HfTaSe2Te2 (space group Pm), sheet, 1 layer
functional: PBE
calculated bandgap energy: 0.00 eV

CaCdPb (space group P6̄2m), (101̄0) surface plane, 6.7 Å film
functional: PBEsol
average DOS within approximately ±0.2 eV of the Fermi level: 0.657 states/eV per atom

ZrSeTe (space group P3m1)
functional: PBE+D3(BJ)
average DOS within approximately ±0.2 eV of the Fermi level: 0.260 states/eV per atom
average band velocity magnitude at EF: 4.251 10⁵ m/s

ZrV₂ (space group I4₁/amd), Hf_{Zr} center, under +2.4% of biaxial strain in the (001) plane, 1 in 8
functional: PET-OMat-S (machine-learned potential)
substitution energy E_sub: -0.05 eV

InGaAs₂ (space group P3m1), (112̄0) surface plane, 8.4 Å film
functional: PBE
γ_surf: 0.37 J m⁻²

3C-carborundum (space group F4̄3m)
functional: LDA
ΔE_mix vs. Fd3̄m C and Fd3̄m Si: -256.3 meV/atom

La3AgAu3Sn4 (space group Cm)
functional: PET-MAD-S 1.6 (machine-learned potential)
formation enthalpy: -0.76 eV/atom

CoAgCuPd (space group P3m1)
functional: MACE-MPA-0 (machine-learned potential)
C44: 27.92 GPa
largest normal-mode wavenumber at the simulation cell's Brillouin-zone center: 268.0 cm^-1
Hill-averaged Poisson ratio: 0.355
polycrystalline P-wave velocity: 4.115 km s⁻¹
vt (polycrystal): 1.952 km s⁻¹
θD from elastic constants: 260.0 K

CaAsP₂ (space group C2/m)
functional: TPSS
average DOS within approximately ±0.4 eV of the Fermi level: 0.068 states/eV per atom

NaYAsBr (space group R3m)
functional: LDA
a-axis length: 4.123 Å
cell length c: 20.62 Å
theoretical density: 4.378 g cm⁻³
⟨dNN⟩: 2.841 Å
minimum interatomic distance: 2.721 Å

Ge₂N₂O (space group Cmc2₁), Oᵢ (q = 0) center, 30-atom cell
functional: HSE06@PBE
calculated largest eigenvalue gap in the neighborhood of the Fermi level: 3.686 eV
calculated occupied-unoccupied gap: 3.686 eV

rhodium monotelluride (RhTe) (space group P6₃/mmc), Rh_{Te} (q = 0) center, 32-atom cell, Rh-rich
functional: PBE
remark: doubtful: it includes the strain energy of another functional's geometry
defect formation energy: 0.58 eV